Computed values

* glassy InGaZnO4, In atom (bonded to 5 O and 1 H; to 6 O without the defect; 1.92 Å from the defect) at an O vacancy holding one H (charge +1; as H on metal; the missing O was bonded to 1 In, 1 Ga and 2 Zn; nearest metals Zn at 2.1 Å, Ga at 2.1 Å, In at 2.1 Å, Zn at 2.3 Å and Zn at 3.3 Å): r2SCAN meta-GGA (remark: such values missed their lab check, which had only other elements; a learned potential made the glass; the sign means little, as η is near 1) ¹¹⁵In quadrupolar coupling constant C_Q -128 MHz, EFG tensor asymmetry 0.92